Computed values

Task: estimate the DFT (PBEsol) result for ordered RbCuMnTe₁.₅S₀.₅ in #5 (remark: not the ground state).
Answer: atomic volume 26 Å³/atom

Task: estimate the DFT (PBEsol) result for B at the C position (BC) (next to 1 Cr and 5 Ti) in C₂CrN₂Ti₃ in #99 (on 1 of 8 sublattice sites).
Answer: lattice constant a 2.993 Å, unit-cell parameter c 8.413 Å, average distance from the impurity site to the 6 nearest atoms 2.134 Å and per-atom volume change ΔV/V_0 0.630 %

Q: What does DFT (PBEsol) give for Hf at the Y position (HfY) in NiRuY₂ in #123 (on 1 of 16 sublattice sites)?
A: The mean density of states in a window of roughly ±0.4 eV centred on E_F is 0.480 states/eV per atom.

Task: estimate the r2SCAN meta-GGA result for Cl substituting for C (site 1 of 3) in 6H-SiC in P63mc (1 in 24).
Answer: calculated energy of the lowest unoccupied state relative to the highest occupied state 0.000 eV

Q: What does DFT-LDA give for the (010) surface of PbSnSTe in Cm (6.4 Å film) (remark: doubtful: it includes the strain energy of another functional's geometry)?
A: The surface energy γ is 0.6 J/m^2.

Task: estimate the HSE06 hybrid DFT result for AgSr₂ in #140.
Answer: calculated band gap E_g 0.0 eV

Task: estimate the r2SCAN meta-GGA result for Sn substituting for Al in SrAlNbO5 in C2/c (1 in 4).
Answer: lattice constant a 6.947 Å, lattice constant b 9.251 Å, unit-cell parameter c 7.535 Å, average distance from the impurity site to the 4 nearest atoms 2.024 Å and per-atom volume change ΔV/V_0 3.555 %

Q: What does HSE06 hybrid DFT give for Ba₂BiO₆Sc in #148?
A: The calculated maximum bandgap in the neighbourhood of the Fermi energy is 3.486 eV and the calculated energy of the lowest unoccupied state relative to the highest occupied state is 3.486 eV.

Task: estimate the r2SCAN meta-GGA result for AgAu₅Sb in #123.
Answer: lattice constant a 4.079 Å and unit-cell parameter c 8.283 Å

Q: What does DFT-LDA give for Cd substituting for In in In2MnZr2S6 in C2/m (1 in 6) (remark: not the ground state; doubtful: it includes the strain energy of another functional's geometry)?
A: The ΔE_sub is 0.6 eV.

Q: What does PET-OMat-S (machine-learned potential) give for CaPbTe₂ in #123?
A: The atomic volume is 34 Å³/atom.

Q: What does PET-MAD-S 1.6 (machine-learned potential) give for a neutral In monovacancy (VIn) (9-fold site) in AgIn₅Y₃ in #157 (supercell size: 27 atoms, reference: pure elements)?
A: The defect formation energy is 1.3 eV.

Q: What does r2SCAN+D3(BJ) give for ordered CaAgTeI₀.₇₅Cl₀.₂₅ in #8?
A: The mass density is 5.029 g/cm³, the mean nearest-neighbour (NN) spacing is 2.922 Å, the lattice constant a is 28.71 Å, the lattice constant b is 4.503 Å, the unit-cell parameter c is 7.792 Å and the β (conventional cell) is 95.43 deg.

Q: What does r2SCAN meta-GGA give for the neutral Co self-interstitial (Coᵢ) in BaCoO₈S₂ in #12 (supercell size: 36 atoms, reference: pure elements)?
A: The defect formation energy is 3.2 eV.

Task: estimate the DFT-LDA result for chalcopyrite zinc silicon arsenide in #122.
Answer: atomic volume 21 Å³/atom

Q: What does SG4 give for Ge₅Sn in #115?
A: The mean density of states in a window of roughly ±0.4 eV centred on E_F is 0.072 states/eV per atom.

Q: What does r2SCAN+rVV10 give for Pd at the Pt position (PdPt) in Al₃NiPt₂ in #115 (on 1 of 8 sublattice sites) (remark: doubtful: it includes the strain energy of another functional's geometry)?
A: The ΔE_sub is 0.9 eV.

Task: estimate the r2SCAN+rVV10 result for a (11-20)-oriented surface of magnesium cyanamide (MgCN₂) in #194 (8.1 Å thick film).
Answer: CBM depth below vacuum 1.8 eV

Task: estimate the rMS-RPBEl result for Re on the Sn site in fluorite-type PtSn₂ in Fm3̄m (1 in every 16 substituted) (remark: doubtful: it includes the strain energy of another functional's geometry).
Answer: ΔE_sub 3.2 eV

Task: estimate the HSE06 hybrid DFT result for GaIn₂PtZr₄ in #139.
Answer: atomic volume 20 Å³/atom

Q: What does BEEF-vdW give for inverse Heusler Fe2CoSi in F-43m?
A: The mean density of states in a window of roughly ±0.2 eV centred on E_F is 0.383 states/eV per atom, the average Fermi velocity is 4.255 10⁵ m/s, the spin polarization ratio near the Fermi energy is 52.29 % and the largest on-site spin moment is 2.635 μB.

Task: estimate the r2SCAN meta-GGA result for CrHf₂N₄Ti₂ in #8.
Answer: average distance d_avg from Ti to the 5 nearest atoms 2.155 Å and average distance d_avg from Hf to the 5 nearest atoms 2.179 Å

Task: estimate the HSE06 hybrid DFT result for F at the O position (F_O) (site 5 of 7) in BaO₁₄P₄V₂ in #2 (on 1 of 28 sublattice sites) (remark: doubtful: it includes the strain energy of another functional's geometry).
Answer: ΔE_sub 1.4 eV

Task: estimate the vdW-DF-C09 result for a 2D form of Cr₂PdTe₆ in #162 (layer count 1) (remark: doubtful: it includes the strain energy of another functional's geometry).
Answer: formation energy from the elements 0.0 eV per atom

Q: What does PET-MAD-S 1.6 (machine-learned potential) give for a neutral V vacancy (site 3 of 6) in V6SiC3 in P21/m (40-atom cell, from the pure elements)?
A: The defect formation energy is 2.7 eV.

Q: What does DFT (PBEsol) give for Ag₃Te₄V in #215?
A: The calculated maximum bandgap in the neighbourhood of the Fermi energy is 0.480 eV and the calculated energy of the lowest unoccupied state relative to the highest occupied state is 0.480 eV.

Task: estimate the r2SCAN+rVV10 result for Fe at the Pt position (FePt) in Al₂NiPt in #119 (on 1 of 9 sublattice sites).
Answer: mean density of states in a window of roughly ±0.4 eV centred on E_F 0.287 states/eV per atom, spin polarization ratio near the Fermi energy -15.65 %, net spin magnetization integrated over the cell 2.488 μB and largest on-site spin moment 2.432 μB

Task: estimate the DFT (PBEsol) result for the (110) surface of Zr3GaN in Cmcm (9.7 Å film).
Answer: electron work function 3.3 eV

Q: What does r2SCAN meta-GGA give for the (001) surface of Rb2SrSnTe4 in I-42m (8.0 Å film)?
A: The surface energy γ is 0.5 J/m^2.

Task: estimate the HSE06 hybrid DFT result for a neutral Se monovacancy (VSe) in ordered CdS₀.₇₅Se₀.₂₅ in #6 (32 atoms/cell).
Answer: calculated maximum bandgap in the neighbourhood of the Fermi energy 2.173 eV and calculated energy of the lowest unoccupied state relative to the highest occupied state 2.173 eV

Task: estimate the PBEsol+DMFT result for F₆FeLiTl₂ in #225.
Answer: largest paramagnetic-state d-shell local moment at long times 4.823 μB and maximum equal-time d-shell moment 4.839 μB

Q: What does AM05 give for Al at the Si position (AlSi) (site 10 of 10) in CSi₁₀Sn in #6 (on 1 of 40 sublattice sites) (remark: doubtful: it includes the strain energy of another functional's geometry)?
A: The ΔE_sub is 1.0 eV.